DFT results

According to HSE, Ca on Al's site in wurtzite AlN [P63mc] (charge 0, spin 1/2, about Cs symmetry, nucleus: N with 4 Al at 1.86 to 1.90 Å, 2.78 Å from the atom with the most spin, mean of 2 alike) has a smallest-magnitude principal value of the ¹⁴N hyperfine tensor of 0.41 MHz, an intermediate-magnitude principal value of the ¹⁴N hyperfine tensor of 0.43 MHz, a ¹⁴N hyperfine A-tensor eigenvalue with the largest absolute value of 10.3 MHz and a core-polarization contribution to the ¹⁴N isotropic hyperfine coupling constant of -3.13 MHz.